DSH run on tetragonal KCd2InSe4 in I-42m, #121, +1% biaxial strain in the (001) plane finished: computed lowest direct band-gap energy E_dir = 1.890 eV
mBEEF run on trigonal HfSnS4 in P3m1, #156 finished: computed lowest direct band-gap energy E_dir = 2.236 eV